Simulation summary

## Ti2HfCN2 [P-3m1], neutral N interstitial, 24-atom cell, from the pure elements
MACE-MPA-0 (machine-learned potential) results
defect formation energy: 2.18 eV